Calculated properties

At the hybrid DFT (HSE06) level, the H–N complex (H_i–N_O) in hexagonal lanthanum(III) oxide (global-minimum configuration found for each charge state) (remark: the pair may not be bound; not checked against measurements) shows a transition level above valence band (0/-2) of 4.10 eV, a pressure coefficient of the transition level's height above the valence band (0/-2) of 8 meV/GPa and a pressure coefficient of the transition level's depth below the conduction band (0/-2) of -3 meV/GPa.
At the r²SCAN+rVV10 on r²SCAN geometries level, an extra Al atom in ordinary-density amorphous SiO2 built by bond switching (mean of per-cell minimum-energy sites) (remark: not checked against measurements; the glass is a bond-switching model) shows a transition level above valence band (+3/+2) of 1.65 eV, a transition level above valence band (+2/+1) of 1.69 eV and a transition level above valence band (+1/0) of 3.87 eV.
According to DD-r²SCAN, the vacancy–B complex (v_Si–B_Si) in 4H-carborundum (at two h-type Si lattice sites, spin moment 3 μB in the -2 charge state and 2 μB in the -3 charge state, the -3 state being metastable rather than the lowest-energy form) (remark: the spin is unsure; the pair isn't bound at some charges) has a transition level above valence band (-2/-3) of 2.88 eV and a transition level below conduction band (-2/-3) of 0.62 eV.
At the DD-r²SCAN level, the vacancy–B complex (v_Ge–B_Si) in zinc blende Si0.5Ge0.5 in F-43m, #216 (ordered alloy, total magnetic moment 1 μB for q = 0 and 0 μB for q = -1) (remark: the same atoms are lower as another defect; the spin is unsure) shows a transition level above valence band (0/-1) of 0.48 eV and a transition level below conduction band (0/-1) of 0.62 eV.
According to hybrid DFT (HSE06), substitutional CO on the Te site in a freestanding 2H-MoTe2 monolayer (remark: the defect holds the carrier little better than the perfect sheet does; such values missed their lab check) has a transition level above valence band (-1/-2) of 1.62 eV, a transition level below conduction band (-1/-2) of -0.05 eV and a transition level relative to the vacuum level (-1/-2) of -3.60 eV.
At the DFT (r2SCAN) level, Ag substituting for Si in β-trisilicon tetranitride in P63/m, #176 (total spin moment of 2 μB in the -1 charge state and 1 μB in the -2 charge state) (remark: this method missed its lab check) shows a transition level above valence band (-1/-2) of 1.52 eV and a transition level below conduction band (-1/-2) of 3.47 eV.
At the hybrid DFT (HSE06) level, a Cu interstitial in ferroelectric orthorhombic hafnium dioxide (remark: a lower state may be missing; the carriers may be the host's own; less sure for a partly filled d or f shell; a charge may not be stable; the host's gap may be too narrow; this method missed its lab check) shows a transition level above valence band (+3/+2) of 0.31 eV and a transition level below conduction band (+3/+2) of 5.77 eV.
At the PBEsol on r²SCAN geometries level, an additional lead atom in the amorphous Al2O3 matrix (mean of per-cell minimum-energy sites) (remark: not checked against measurements; a learned potential made the glass; this method may prefer other sites; inside a band) shows a transition level above valence band (+4/+2) of -0.54 eV.
At the hybrid DFT (HSE06) level, a Mo interstitial in hafnon (hafnium(IV) silicate) (remark: a lower state may be missing; less sure for a partly filled d or f shell; an unsure finite-size correction; the host's gap may be too narrow; this method missed its lab check) shows a transition level above valence band (+6/+5) of 0.64 eV and a transition level below conduction band (+6/+5) of 6.58 eV.
According to hybrid DFT (HSE06), Zr on Al's site in alpha-Al2O3 in R-3c (remark: less sure for a partly filled d or f shell; a charge may not be stable; the host's gap may be too narrow; this method missed its lab check) has a transition level above valence band (-1/-2) of 8.00 eV and a transition level below conduction band (-1/-2) of 0.11 eV.
According to r²SCAN with HSE06 band edges + a polaron self-interaction correction, a Si interstitial in B-tantalum(V) oxide (remark: a lower state may be missing; an unsure finite-size correction; the host's gap is unsure) has a transition level above valence band (+4/+3) of 3.75 eV and a transition level below conduction band (+4/+3) of 0.99 eV.
According to r²SCAN+rVV10 on r²SCAN geometries, an additional vanadium atom in the amorphous SiO2 matrix (mean of per-cell minimum-energy sites) (remark: not checked against measurements; a learned potential made the glass) has a transition level above valence band (+3/+2) of 0.03 eV, a transition level above valence band (+2/+1) of 3.11 eV and a transition level above valence band (+1/0) of 3.90 eV.
At the r²SCAN+rVV10 with HSE06 band edges level, Si on Se's site in 2H-WSe2 in P63/mmc shows a transition level above valence band (0/-1) of 0.54 eV and a transition level below conduction band (0/-1) of 0.97 eV.
According to r²SCAN+rVV10 + spin-orbit coupling, vanadium on W's site in free-standing monolayer WSSe (Janus 2H) (remark: a carrier spreads over the cell; such values missed their lab check) has a transition level above valence band (0/-1) of 0.42 eV, a transition level below conduction band (0/-1) of 1.16 eV and a transition level relative to the vacuum level (0/-1) of -5.01 eV.
According to DFT (r2SCAN), N-doped amorphous In-Ga-O (one N_O, In:Ga = 2:1) (O site originally coordinated by four In atoms at 2.08, 2.14, 2.15 and 2.40 Å) (remark: a learned potential made the glass; not checked against measurements, and a related check on crystals missed; one site in one model) has a transition level above valence band (+1/-1) of 0.82 eV.
According to rev-vdW-DF2, Ir substituting for Pd in freestanding pentagonal-structured monolayer PdSe2 (remark: such values missed their lab check) has a transition level above valence band (+1/0) of -0.30 eV, a transition level below conduction band (+1/0) of 1.70 eV, a transition level relative to the vacuum level (+1/0) of -5.90 eV, a transition level above valence band (0/-1) of 0.82 eV, a transition level below conduction band (0/-1) of 0.57 eV and a transition level relative to the vacuum level (0/-1) of -4.78 eV.
According to r²SCAN+rVV10, Al-for-S substitution in a freestanding 2H-phase WS2 monolayer (remark: such values missed their lab check) has a transition level above valence band (-1/-2) of 2.47 eV, a transition level below conduction band (-1/-2) of -0.50 eV and a transition level relative to the vacuum level (-1/-2) of -3.48 eV.
According to HISS, substitutional Cr in germanium (Ge) (total spin moment of 2 μB in the 0 charge state and 3 μB in the -1 charge state) (remark: may be a broken-symmetry spin state; this method missed its lab check) has a transition level above valence band (0/-1) of 0.45 eV and a transition level below conduction band (0/-1) of 0.61 eV. Experimentally, Ge (Fd-3m) has a defect level above the valence band of 0.12 eV (for Cr, 300 K, acceptor).
According to hybrid DFT (HSE06), Sr on Ga's site in wurtzite GaN in P63mc (in its lowest form at each charge) (remark: not checked against measurements) has a transition level above valence band (0/-1) of 0.78 eV, a pressure coefficient of the transition level's height above the valence band (0/-1) of 1 meV/GPa and a pressure coefficient of the transition level's depth below the conduction band (0/-1) of 37 meV/GPa.
According to DD-RSH-CAM, Ni on Ge's site in GeSi3 in P-4m2 (an ordered alloy) (remark: less sure for a partly filled d or f shell; this method missed its lab check) has a transition level above valence band (0/-1) of 0.41 eV and a transition level below conduction band (0/-1) of 0.49 eV.
At the DFT (r2SCAN) level, Zn on Ga's site in InGaZnO4 in P2/m (with its cations ordered, net spin 1 μB at charge 0 and 0 μB at charge -1) (remark: this method missed its lab check) shows a transition level above valence band (0/-1) of 0.21 eV and a transition level below conduction band (0/-1) of 1.58 eV.
At the hybrid DFT (HSE06) level, Re on Sc's site in ScAl7N8 in Cm (an ordered alloy) (remark: spin-orbit coupling matters here, and is left out; less sure for a partly filled d or f shell; the host's gap may be too narrow) shows a transition level above valence band (+3/+2) of 0.94 eV, a transition level below conduction band (+3/+2) of 4.44 eV, a transition level above valence band (+2/+1) of 2.60 eV, a transition level below conduction band (+2/+1) of 2.77 eV, a transition level above valence band (+1/0) of 3.45 eV and a transition level below conduction band (+1/0) of 1.92 eV.
According to r²SCAN with HSE06 band edges, a Si interstitial in carbon (C) in Fd-3m, #227 (remark: a lower state may be missing; not converged with the cell's size; the host's gap may be too narrow) has a transition level above valence band (+1/0) of 1.38 eV, a transition level below conduction band (+1/0) of 3.92 eV, a transition level above valence band (0/-1) of 2.98 eV and a transition level below conduction band (0/-1) of 2.32 eV.
According to hybrid DFT (HSE06), the Ti–Li complex (Ti_Al–Li_Al) in aluminium nitride (AlN) (global-minimum configuration found for each charge state) (remark: not checked against measurements) has a transition level above valence band (-1/-2) of 4.55 eV, a pressure coefficient of the transition level's height above the valence band (-1/-2) of 18 meV/GPa and a pressure coefficient of the transition level's depth below the conduction band (-1/-2) of 25 meV/GPa.